RPBE//rev-vdW-DF2 run on reaction Ru(C6H6)(chd)* → Ru(chd)* + C6H6* on Ru(0001) precovered with 1.3 chd per nm², 1.59 nm² cell, chd: 1,3-cyclohexadiene (remark: the search may have missed a lower arrangement of the layer; the path may rise further; only an estimate, as no saddle converged; the reactant is unbound in this method, so this means little) finished: activation barrier relative to the adsorbed reactant = 1.28 eV